DFT results

[rSCAN] ScAuSSe in P3m1, isolated sheet, 1 layer (remark: doubtful): conduction band minimum below the vacuum level = 4.79 eV
[r²SCAN] In3P2As in P-3m1, point defect Cd(In) (next to 3 As and 3 P), 8.33% Cd: lattice parameter along the a axis = 3.920 Å, lattice constant c = 9.672 Å, mean distance between the dopant and its 6 nearest neighbours = 2.797 Å, relative change in volume per atom = -0.209 %
[RPBE] Si8C5Ge3 in P-4: calculated widest band gap in the vicinity of the Fermi level = 0.243 eV, calculated energy of the lowest unoccupied state relative to the highest occupied state = 0.243 eV
[revPBE] Zn2MgCdSe2Te2 in Cmm2, point defect Mg(Zn)^×, 32-atom cell, from the pure elements (remark: doubtful: it includes the strain energy of another functional's geometry): defect formation energy = -0.92 eV
[r²SCAN] Ti2Zr4HfN7 in Cm: lattice parameter along the a axis = 13.85 Å, lattice constant b = 3.174 Å, lattice constant c = 7.785 Å, ∠(a, c) of the conventional cell = 112.2 °
[PBE+D3(BJ)] W2S3Te in Pmc21, isolated sheet, 1 layer: mh* (harmonic average over directions) = 0.521 m_0
[GGA-PBEsol] Re2MoO9 in Cmmm, N substituting for O (site 4 of 4), 1 in 18: electronic DOS in a window of about ±0.4 eV centered on the Fermi energy = 0.229 states/eV per atom
[GGA-PBE] Ta5Hf3C5 in Cm: electronic DOS in a window of about ±0.4 eV centered on the Fermi energy = 0.394 states/eV per atom
[GGA-PBEsol] GaInSc2O6 in R3: incompressibility = 185 GPa
[rev-vdW-DF2] Sn3Si in P-4m2, point defect Va(Si)^×, 32-atom cell: calculated energy of the lowest unoccupied state relative to the highest occupied state = 0.000 eV
[r²SCAN+D3(BJ)-ATM] chalcopyrite copper aluminum diselenide(110) surface, 10.0 Å film: conduction band minimum below the vacuum level = 4.00 eV
[LDA] Ge2SSe in P21/m, isolated sheet, 1 layer: formation enthalpy = -0.16 eV/atom
[LDA] Li4Si3GeO10 in P1: excess enthalpy over a mechanical mixture of Ccc2 Li2Si2O5 and Ccc2 Li2Ge2O5 = 2.961 meV per atom
[GGA-PBEsol] SnTaS4, isolated sheet: lattice parameter along the a axis = 3.483 Å, lattice constant b = 6.448 Å, mean distance to the closest neighbouring atom = 2.479 Å, thickness d from the bottommost to the topmost atom = 2.884 Å, mean interatomic distance between sulfur and its 3 nearest neighbouring atoms = 2.531 Å
[r²SCAN] low kalsilite (AlKSiO4), point defect N(O) (2-fold site), 12.5% N: lattice parameter along the a axis = 5.157 Å, lattice constant c = 8.960 Å, mean distance between the dopant and its 2 nearest neighbours = 1.762 Å, relative change in volume per atom = 2.256 %
[MACE-MPA-0 (machine-learned potential)] GeSiO4(001) surface in P21, 14.1 Å film: specific surface energy = 1.39 J/m^2
[GGA-PBE] Al3ScY2N6 in C2/m: formation enthalpy = -1.31 eV/atom
[r²SCAN] hcp indium(0001) surface in P63/mmc, 13.2 Å film: work function Φ = 3.87 eV; vs lab value: In (I4/mmm): work function 4.1 eV (approximate)
[r²SCAN+D3(BJ)] BiSbSe2Te in R3m, sheet, 1 layer: conduction band minimum below the vacuum level = 4.63 eV
[GGA-PBE] TiHfC2 in P3m1: electronic DOS in a window of about ±0.4 eV centered on the Fermi energy = 0.112 states/eV per atom
[r²SCAN] silver (Ag) in C2/m, point defect Va(Ag)^× (site 2 of 2), 27-atom cell, from the pure elements (remark: doubtful): defect formation energy = 0.77 eV
[HSE] PZT 50/50 (Pb2ZrTiO6) in P4mm, point defect P(O) (next to 1 Zr), 8.33% P (remark: doubtful): calculated widest band gap in the vicinity of the Fermi level = 2.147 eV, net spin magnetisation per cell = 0.000 μB, highest spin moment of any atom = 0.000 μB
[GGA-PBE] rhombohedral bismuth selenide in R-3m, isolated sheet, 1 layer (remark: doubtful: it includes the strain energy of another functional's geometry): formation enthalpy = -0.38 eV/atom
[r²SCAN+SOC] Al12WNbTa2 in Pmmm, point defect Zn(Al) (site 1 of 6), 1 in 24 (remark: doubtful: it includes the strain energy of another functional's geometry): ΔE_sub = -0.10 eV